## monoclinic Ti3WO8 [C2/m], +2.25% biaxial strain parallel to (010)
SCAN results
average DOS within approximately ±0.4 eV of the Fermi level: 0.393 states/eV per atom
degree of spin polarisation around E_F: 48.24 %
largest local spin magnetic moment μ_spin: 0.749 Bohr magnetons

## Si2CGe [Cm]
GFN1-xTB (tight binding) results
average DOS within approximately ±0.4 eV of the Fermi level: 0.114 states/eV per atom

## cubic Li11Co2 [I-43m]
GGA-PBE results
remark: not the ground state
average DOS within approximately ±0.4 eV of the Fermi level: 0.711 states/eV per atom
degree of spin polarisation around E_F: -52.24 %
largest local spin magnetic moment μ_spin: 1.221 Bohr magnetons

## trigonal Pt3ZrSe5Te3 [P3m1]
rev-vdW-DF2 results
remark: doubtful: the average over energy may be far from the value at the Fermi level itself, and can even change the other way
average DOS within approximately ±0.4 eV of the Fermi level: 0.335 states/eV per atom